Simulation summary

rhombohedral K4Ce3InS8 [R-3m] was studied in r²SCAN+rVV10, where its states at the Fermi level equals 0.31 per eV per atom.

Within r2SCAN, monoclinic Fe2Ni3Ir5 [C2/m] is found to have a states at the Fermi level of 0.74 per eV per atom.